At the DD-PBE0 on HSE06 geometries level, a complex of Ti substituting for Hf and S substituting for O (TiHf–SO) in baddeleyite-type HfO2 (charge -2, spin 1, on the O site with 3 Hf at a mean 2.08 Å, about C1 symmetry, nucleus: S with 1 Ti at 2.33 Å and 3 Hf at 2.36 to 3.07 Å, part of the defect, 2.33 Å from the atom with the most spin) (remark: the isotropic part lacks core polarization) shows a ³³S Fermi contact hyperfine coupling of -5.83 MHz and a b(³³S) [A∥ = a + 2b] of 0.25 MHz. According to HSE, a complex of substitutional S and substitutional Ga (SSi–GaSi) in Si (charge 0, spin 1/2, about C3v symmetry, nucleus: S with 3 Si at 2.39 to 2.40 Å and 1 Ga at 2.59 Å, part of the defect, 2.39 Å from the atom with the most spin) (remark: probably depends on the cell's size; the isotropic part lacks core polarization) has a ³³S Fermi contact hyperfine coupling of 240 MHz and a b(³³S) [A∥ = a + 2b] of 2.72 MHz. According to DD-PBE0 on HSE06 geometries, a complex of S substituting for N and Be substituting for Al (SN–BeAl) in AlN (charge +1, spin 1/2, about Cs symmetry, nucleus: S with 1 Be at 2.04 Å and 3 Al at 2.21 to 2.30 Å, part of the defect, 3.11 Å from the atom with the most spin) (remark: the isotropic part lacks core polarization) has a ³³S Fermi contact hyperfine coupling of 7.82 MHz and a b(³³S) [A∥ = a + 2b] of 4.23 MHz. At the DD-PBE0 on HSE06 geometries level, a complex of a single vacancy and substitutional S (VGe–SGe) in Ge (at the measured lattice, charge +1, spin 1/2, about Cs symmetry, nucleus: S with 3 Ge at 2.41 Å, part of the defect, 3.95 Å from the atom with the most spin) (remark: probably depends on the cell's size; sensitive to the k-mesh; the isotropic part lacks core polarization) shows a ³³S Fermi contact hyperfine coupling of -0.44 MHz and a b(³³S) [A∥ = a + 2b] of 0.18 MHz. At the HSE level, a complex of a F interstitial defect and S substituting for C (F_i–S_C) in 4H-SiC (4H polytype, charge 0, spin 1/2, on the hexagonal site of C, about Cs symmetry, nucleus: S with 4 Si at 2.16 to 2.25 Å and 1 F at 2.26 Å, part of the defect, 2.16 Å from the atom with the most spin) (remark: probably depends on the cell's size; the isotropic part lacks core polarization) shows a ³³S Fermi contact hyperfine coupling of 53.3 MHz and a b(³³S) [A∥ = a + 2b] of 2.00 MHz. At the r2SCAN on HSE06 geometries level, S on C's site next to Si on C's site in C (space group Fd-3m) (charge -1, spin 1/2, about Cs symmetry, nucleus: S with 3 C at 1.72 to 1.97 Å and 1 Si at 1.93 Å, part of the defect, 1.97 Å from the atom with the most spin) (remark: the isotropic part lacks core polarization) shows a ³³S Fermi contact hyperfine coupling of 155 MHz and a b(³³S) [A∥ = a + 2b] of 21.9 MHz.